DFT results

compound	symmetry	case	theory	remark	result
Sc3ZnN	Pm-3m	(111) surface, ending in N over Sc3Zn	r2SCAN	-	electron work function 4.5 eV
scandium chloride Sc7Cl12	R3	(10-10) slab, top layer Cl, then Cl, Cl (out of ScCl), Sc, Cl, Sc, Cl, Cl, Sc and Sc, from the bulk band edges	r2SCAN	-	ionisation energy 4.3 eV
beta-K2CO3	C2/c	Ba_K, reduced coordinates (0, 0.33, 0.25), position 4e	r²SCAN with HSE06 band edges	further charges may be stable	number of unpaired spins in charge state +1 0.00; number of unpaired spins in charge state 0 1
Ba2Mn3Sb2O2 (101) surface	I4/mmm	top layer a half layer of MnO, then Sb	r2SCAN	-	electron work function 3.2 eV
K2NiF4-type Ba2ZrO4	-	V_O, 4e position (0, 0, 0.16), grown under conditions most conducive to this defect	r²SCAN with HSE06 band edges	further charges may be stable	formation energy (E_F = E_g/2) -1.57 eV
indium molybdenum oxide InMoO4	P21/c	(001) slab, top layer O, then O and Mo, from the bulk band edges	HSE06	-	CBM depth below vacuum 4.8 eV
ZrTeSeS	P21/m	(001) surface, ending in Te over Se	r²SCAN+rVV10	-	electron work function 5.0 eV
Cu2HgSnTe2Se2 (100) surface	C2	top layer a half layer of Cu, then TeSe	r²SCAN+rVV10	-	directionally averaged tensile surface stress 0.2 N/m
8H-ZnS	P63mc	V_S, 2b site (1/3, 2/3, 0.47), under the growth conditions most favorable for the defect	r²SCAN with HSE06 band edges	further charges may be stable	formation energy (E_F = E_g/2) 2.01 eV
Y2Se3	Fddd	Hf on Y's site, site 16g at 0.12 0.12 0.04, in the growth that favours it most	r²SCAN+rVV10 with HSE06 band edges	-	defect formation energy at the valence band maximum (q = +1) -1.55 eV; defect formation energy at the valence band maximum (q = 0) 0.50 eV
beta-Ba2TiO4	-	Nb_Ti	HSE06	-	ZPL energy for hole capture by the 0 charge state 4.61 eV; relaxation energy E_rel (hole capture, initial charge 0) 1.54 eV; mean phonon energy of the q → q + 1 hole-capture transition with q = 0 54 meV; lower limit on the Huang–Rhys factor for hole capture by a center of charge 0 28.6; classical activation barrier to radiationless hole capture at a centre of charge 0 1.52 eV; photoluminescence peak energy for radiative recombination of a valence-band hole with the defect in charge state 0 3.06 eV
sillenite Bi12GeO20	-	Pb_Bi	r²SCAN with HSE06 band edges	further charges may be stable	(+1/−1) charge transition level above the VBM 0.98 eV; (+1/−1) charge transition level below the CBM 2.65 eV
indium gallium zinc oxide InGaZnO4	P2/m	V_In, modeled as an ordered alloy	HSE06	-	μ_spin(q = -2) 1 μ_B; μ_spin(q = -3) 0 μ_B
strontium tin oxide SrSnO2	Pmmn	(001) slab, top layer Sn, then 2 O	r²SCAN+rVV10	-	surface energy γ 0.2 J m-2
CuAu-I-type MnPt	-	-	r2SCAN	-	formation energy per atom -0.8 eV atom⁻¹
thiospinel FeSc2S4 (110) surface	-	top layer a half layer of ScS2, then FeScS2, from the bulk band edges	r2SCAN	-	CBM depth below vacuum 4.9 eV
Ba2AsSe3Br	Pnma	V_Br, in the growth limit that most favours this defect	r²SCAN+rVV10 with HSE06 band edges	further charges may be stable	defect formation energy at the valence band maximum (q = +1) 0.21 eV; defect formation energy at the valence band maximum (q = -1) 3.99 eV
monoclinic HfO2	P21/c	In_Hf–S_O center	HSE06	In_Hf–S_O(+5) can rearrange into a lower defect; In_Hf–S_O(+5) may not be converged; a level of In_Hf–S_O may be missing	(+5/+3) charge transition level above the VBM 1.14 eV; (+5/+3) charge transition level below the CBM 4.54 eV
Cu2ZnSiSe2S2	C2	Li_Zn, in the growth limit that most favours this defect	r²SCAN with HSE06 band edges	-	defect formation energy at the valence band maximum (q = 0) 0.70 eV; defect formation energy at the valence band maximum (q = -1) 0.81 eV
CaCrP2O7 (001) surface	P-1	top layer CaO, then O, from the bulk band edges	HSE06	-	CBM depth below vacuum 1.9 eV
wolframite-type InVO4	P2/c	(11-1) surface, ending in 2 O over O, from the bulk band edges	HSE06	-	CBM depth below vacuum 5.2 eV
Co2Mn0.5Nb0.5Ga	Fm-3m	random substitutional alloy	r2SCAN	-	formation energy per atom -0.3 eV atom⁻¹
PtGeSe	Pca21	V_Pt, in the growth limit that most favours this defect	r²SCAN with HSE06 band edges	further charges may be stable	defect formation energy at the valence band maximum (q = +4) 2.61 eV; defect formation energy at the valence band maximum (q = +3) 2.10 eV; defect formation energy at the valence band maximum (q = +2) 1.76 eV; defect formation energy at the valence band maximum (q = +1) 2.21 eV; defect formation energy at the valence band maximum (q = 0) 2.54 eV; defect formation energy at the valence band maximum (q = -2) 4.43 eV
nickel palladium silicide Ni3PdSi4	P21/m	(100) slab, top layer a half layer of Si, then Si and Si and, on the other side, top layer a half layer of Si, then Si, Ni2Pd2, Si, Si and 2 Si	r2SCAN	-	mean specific surface energy 2.07 J m-2; mean surface stress (f_xx + f_yy)/2 (tension positive) 2.1 N/m
AgCu2NbSe4	P-42m	interstitial H	r²SCAN+rVV10 with HSE06 band edges	-	number of unpaired spins in charge state +1 0.00; number of unpaired spins in charge state 0 1; number of unpaired spins in charge state -1 0.00
AgTaS3	Cmcm	Ag vacancy, in the growth that favours it most	r²SCAN with HSE06 band edges	-	defect formation energy at the valence band maximum (q = 0) 0.41 eV; defect formation energy at the valence band maximum (q = -1) 0.43 eV
kesterite-type Cu2ZnGeS4	-	diffusion of interstitial copper, ion charge: 1, path: the easiest that leads in all three directions	r²SCAN on a learned potential's paths	-	3D migration barrier 0.25 eV
ErCuS2	Pnma	Zr on Er's site, in the growth that favours it most	r²SCAN with HSE06 band edges	further charges may be stable	defect formation energy at the valence band maximum (q = +1) -0.86 eV; defect formation energy at the valence band maximum (q = 0) 0.95 eV; defect formation energy at the valence band maximum (q = -1) 3.62 eV; defect formation energy at the valence band maximum (q = -2) 6.43 eV; defect formation energy at the valence band maximum (q = -3) 9.57 eV
CaCr(PO4)2 (001) surface	C2/m	top layer a half layer of Ca, then O	r2SCAN	-	surface energy γ 0.9 J m-2
C6H4CsNO3	P21/c	V_C, reduced coordinates (0.49, 0.0, 0.66), position 4e	DD-RSH-CAM	-	(+1/0) charge transition level above the VBM 2.02 eV; donor ionization energy (+1/0) 3.55 eV
intermetallic NpGa2 (0001) surface	P6/mmm	top layer 2 Ga, then Np	r2SCAN	-	electron work function 4.2 eV
calcium iridium zinc silicide CaIr2ZnSi	P4/nmm	(001) slab, top layer Ca, then Ir	r2SCAN	-	electron work function 3.0 eV